Calculations on a Zn atom (neighbours O at 1.90, 2.01 and 2.06 Å; nearest metal Ga at 2.78 Å; 1.9 Å from the defect) at an O vacancy (charge +1; the missing O was bonded to 1 In and 3 Zn; nearest metals In at 1.6 Å, Zn at 1.9 Å, Zn at 2.3 Å, Zn at 2.4 Å and Ga at 3.6 Å) in amorphous InGaZnO4 quenched at 270 K/ps with DFT-r2SCAN (remark: a learned potential made the glass; this form is never the stable one in HSE06) yield a net s spin on the atom (in its PAW sphere) of 0.031 electrons, a net p spin on the atom (in its PAW sphere) of 0.034 electrons and a net d spin on the atom (in its PAW sphere) of 0.007 electrons. Calculations on the etch step *RuBr + *Br → RuBr2(g) (the Ru is an adatom, and takes Br from the terrace) on Ru(0001) with its terrace covered by 4.0 Br per nm² (1.01 nm² supercell) with RPBE//r2SCAN+rVV10 (remark: not checked against measurements; the open-shell product is less sure) yield a reaction energy (to the separated products) of 3.64 eV, a desorption energy of the gaseous product of 3.30 eV and a desorption energy of the gaseous product (from its lowest adsorbed form found) of 3.47 eV. Calculations on HCN_ads on copper (111) with detailed balance with unit sticking on rev-vdW-DF2 (remark: this method missed its lab check on binding energies) yield a log10 of the desorption rate constant in s⁻¹ (200 °C) of 11.5, a log10 of the desorption rate constant in s⁻¹ (300 °C) of 12.1 and a log10 of the desorption rate constant in s⁻¹ (400 °C) of 12.4. With DFT-r2SCAN, we obtain for an O atom (neighbours Ga at 1.85 Å (which has 4 O), Ga at 1.90 Å (3 O), Ga at 1.93 Å (4 O); 2.2 Å from the defect) at an O vacancy (charge 0; the missing O was bonded to 4 Ga; nearest metals Ga at 1.8 Å, Ga at 2.1 Å, Ga at 2.3 Å, Ga at 2.3 Å and Ga at 3.2 Å) in amorphous InGaO_x (In/Ga = 1/2) (remark: not checked against measurements; a learned potential made the glass; with the core hole its sign may differ) an initial-state O 1s binding-energy shift (relative to its element's mean in the defect-free film) of 0.53 eV and an initial-state O 1s binding-energy shift (relative to the same atom without the defect) of 0.70 eV. Calculations on a single gas-phase pair of neutral Al and Ti atoms (energetically lowest electronic state obtained) with scalar-relativistic r2SCAN yield an energy of the next electron configuration found above the lowest (0.35 Å apart) of 0.96 eV, an energy of the next electron configuration found above the lowest (0.6 Å apart) of 0.88 eV, an energy of the next electron configuration found above the lowest (0.8 Å apart) of 0.06 eV, an energy of the next electron configuration found above the lowest (0.9 Å apart) of 0.61 eV, an energy of the next electron configuration found above the lowest (1 Å apart) of 0.02 eV and an energy of the next electron configuration found above the lowest (1.1 Å apart) of 0.14 eV. With RPBE//rev-vdW-DF2, we obtain for cubic Laves phase HfZn2 (remark: not checked against measurements) a formation energy of -0.20 eV/atom. Calculations on the gas-phase dissociative electron attachment e⁻ + SiEt(NMe2)2 → SiEt(NMe2)⁻ + NMe2 with B2GP-PLYP-D3(BJ)//ωB97X-D3(BJ) (remark: not checked against measurements) yield a thermochemical threshold energy at 0 K of 2.41 eV. With DFT-HSE06, we obtain for O interstitial near the amorphous HfO2/amorphous InGaZnO4 interface (0.5 Å into the amorphous HfO2 from interface 1, bonded to 1 O + 1 Zn at charge +2, bonded to 1 Hf + 1 In + 1 Zn at charge -2) (remark: one site in one model; one charge is only metastable; the glass itself may hold the carrier; its depth differs with its charge; this method missed its lab check) a transition level above valence band of amorphous InGaZnO4 (0/-1) of 2.65 eV, a transition level below conduction band of amorphous InGaZnO4 (0/-1) of -0.03 eV, a transition level above valence band of amorphous HfO2 (0/-1) of 2.37 eV and a transition level below conduction band of amorphous HfO2 (0/-1) of 3.18 eV. With CCSD(T)//ωB97X-D3(BJ), we obtain for the gas-phase dissociative electron attachment e⁻ + MoMeF3 → MoMeF2⁻ + F (remark: not checked against measurements) a thermochemical threshold energy at 0 K of 3.94 eV. Calculations on EtCp adsorbed on Al/Ni-terminated NiAl(110) with optB88-vdW//rev-vdW-DF2 (remark: the same calculation in rev-vdW-DF2 missed its lab check) yield a formation energy (against CH4(g) and H2(g)) of 6.51 eV. With DFT-HSE06, we obtain for the Σ59 (7-13)[11-2] symmetric tilt grain boundary in diamond-cubic C (remark: from thin grains and few k-points, so it can be tenths of an eV off) a theoretical band gap of 5.55 eV, a highest occupied level relative to the bulk valence band maximum of -0.33 eV and a lowest empty level relative to the bulk conduction band minimum of -0.13 eV. With rev-vdW-DF2, we obtain for the decomposition step of surface-bound cyclic CH2CH2CH2CH2CH2 to cyclic CH2CH2CH2CH2CH plus adsorbed H on Mo(110) (remark: not checked against measurements) a reaction energy (each species adsorbed separately) of -0.70 eV. With r2SCAN with spin–orbit coupling, we obtain for orthorhombic BaCu2P4 (Fddd, No. 70) (r2SCAN-optimized geometry with lattice parameters a < b < c) a product ρλ of resistivity and mean free path (constant mean free path, along a) of 106 ×10⁻¹⁶ Ω m², a product ρλ of resistivity and mean free path (constant mean free path, along b) of 90.3 ×10⁻¹⁶ Ω m², a product ρλ of resistivity and mean free path (constant mean free path, along c) of 98.2 ×10⁻¹⁶ Ω m² and a product ρλ of resistivity and mean free path (constant mean free path, from the conductivity's mean over directions) of 97.6 ×10⁻¹⁶ Ω m². With DFT-r2SCAN, we obtain for a Zn atom (bonded to 4 O; 2.73 Å from the defect) at interstitial H (charge +1; as a hydroxyl; nearest metals Zn at 2.3 Å, Zn at 2.4 Å, Zn at 2.5 Å, Zn at 2.7 Å and Zn at 3.0 Å) in amorphous Ga-Zn oxide (Ga:Zn = 1:5) (remark: not checked against measurements; a learned potential made the glass; without the cell's charged background, about 0.2 eV higher per unit of positive charge; with the core hole its sign may differ) an initial-state Zn 1s binding-energy shift (relative to its element's mean in the defect-free film) of 0.08 eV and an initial-state Zn 1s binding-energy shift (relative to the same atom without the defect) of 0.17 eV. Calculations on the Mg_Si-N_O associate in alpha-quartz silica (charge +1, spin 1, about C1 symmetry, nucleus: O with 1 N at 1.25 Å and 1 Si at 1.83 Å, 1.25 Å from the atom with the most spin) with r2SCAN on HSE06 geometries yield a quadrupole coupling eQVzz/h of ¹⁷O of -10.9 MHz and a net spin on the atom (in its Voronoi cell) of 0.473 electrons. With DFT-PBEsol, we obtain for the band of the symmetric Ge-Si stretch of SiH2 bonded to two Ge (one mode per cell) at the reacting site after the step SiH2(g) → SiH2* (at neighbouring atoms of two dimers in one row (bare Ge and bare Ge)) on adsorbate-free Si(001)-(2x1) (2.4 nm² surface cell) (remark: not checked against measurements; the product may have lower forms; less sure, as it couples to atoms that were held) an infrared intensity (per cell, field normal to the surface) of 0.2 km/mol. With ωB97M-V//ωB97X-D3(BJ), we obtain for gaseous Si(NH2) (name: amidosilicon) a Si 3p share of the orbital emptied by vertical ionization of 95 % and a root-mean-square radius of the orbital emptied by vertical ionization of 1.7 Å. Calculations on the reaction WH2Cp2* + O* → WH2(cyclo[CCHCHCHCH])(Cp)* + OH* on W(110) with RPBE//rev-vdW-DF2 (remark: this method puts whole depositions too far uphill) yield a reaction energy (each species adsorbed separately) of 0.46 eV. Calculations on a Hf atom (bonded to 7 O at 2.04 to 2.27 Å; bonded to the added O; 3.2 Å into the amorphous HfO2 from the electrode's outer plane) at interstitial O (1.5 Å into the amorphous HfO2 from the electrode's outer plane) in a stack of amorphous HfO2 layer between (001)-oriented TiN electrodes with an additional 5.2 oxygen atoms per square nanometre with PBEsol ΔSCF on r2SCAN geometries (remark: atoms' shifts narrowly missed their lab check; one small model of the interface; the stack has a lower, rebuilt form; includes a wider rearrangement of the stack; atoms move off their sites; the shift's zero is unsure by a few tenths of an eV; the frozen core made Hf's shifts 21% too large in test molecules) yield a core-level Hf 4f binding-energy shift (relative to the mean line 3 to 5.5 Å from the metal in the amorphous HfO2 without the defect) of -0.29 eV, an initial-state part of the Hf 4f shift (relative to the mean line 3 to 5.5 Å from the metal in the amorphous HfO2 without the defect) of -0.23 eV and a final-state (screening) part of the Hf 4f shift (relative to the mean line 3 to 5.5 Å from the metal in the amorphous HfO2 without the defect) of -0.06 eV. Calculations on the reaction [C5H7O2]* + HfCp2Me2 → Me* + [C5H7O2]Hf(C5H5)2Me* (HfCp2Me2 = bis(cyclopentadienyl)dimethylhafnium) at a full inhibitor layer of acetylacetone (enol) (bound by Hacac + OH* → C5H7O2* + H2O; 3.3 per nm²), less one molecule per cell, on amorphous HfO2 with 6.7 OH/nm² (surface cell area 1.19 nm²) with HSE06-D3(BJ)//r2SCAN+rVV10 (remark: not checked against measurements; an unconfirmed saddle; one patch of a glass that a learned potential made) yield a transition-state energy (relative to the separated reactants) of 0.79 eV and an activation barrier (from the adsorbed state) of 1.48 eV. With ωB97M-V/SMD//B3LYP-D4 with no outer waters, we obtain for [Hf(OH)4(H2O)2](aq) + NH3(aq) = [Hf(NH3)(OH)4(H2O)](aq) + H2O (remark: not checked against measurements, and ωB97M-V/SMD's mean absolute error on binding constants is 8.1 log units) a log10 of the equilibrium constant at 25 °C of 2.9 and a standard Gibbs energy of reaction at 25 °C of -16.6 kJ/mol. With DFT-PBEsol, we obtain for vacancy-compensated Gd-doped Pca2₁ Hf0.5Zr0.5O2, Gd on 6.25% of cation sites and vacancies on 1.56% of O sites (cell and ions relaxed to zero stress, single Hf15Zr15Gd2O63 SQS cell) a mean static permittivity (at fixed strain) of 24.4, a static permittivity along the long axis a (at fixed strain) of 21.2, a static permittivity along b (at fixed strain) of 26.1 and a static permittivity along the polar axis c (at fixed strain) of 25.8. Calculations on Lu-doped wurtzite AlN with Lu on 8.33% of cation sites (film orientation (0001), biaxial strain +2%, one Al44Lu4N48 SQS, switching path: uniform, via layered hexagonal) with HSE06 on r2SCAN+rVV10 geometries yield a theoretical band gap (at the transition state) of 4.12 eV. Calculations on SiBr3CH3 adsorbed on Si-terminated t-WSi2(112) with detailed balance with unit sticking on r2SCAN+rVV10//rev-vdW-DF2 (remark: the same calculation in rev-vdW-DF2 missed its lab check on binding energies) yield a log10 of the desorption rate constant in s⁻¹ (200 °C) of 11.7, a log10 of the desorption rate constant in s⁻¹ (300 °C) of 12.5 and a log10 of the desorption rate constant in s⁻¹ (400 °C) of 13.1.